compound; case; theory; remark; principal ⁶⁹Ga hyperfine value (smallest in size) [MHz]; principal ⁶⁹Ga hyperfine value (middle in size) [MHz]; principal ⁶⁹Ga hyperfine value (largest in size) [MHz]
GaN (gallium nitride); germanium–fluorine defect pair (Ge_Ga–F_i), charge +1, spin 1/2, about C1 symmetry, nucleus: Ga with 4 N at 1.89 to 1.95 Å, 1.89 Å from the atom with the most spin; HSE06; "this charge is never the stable one; the isotropic part lacks core polarization"; -101; -107; -108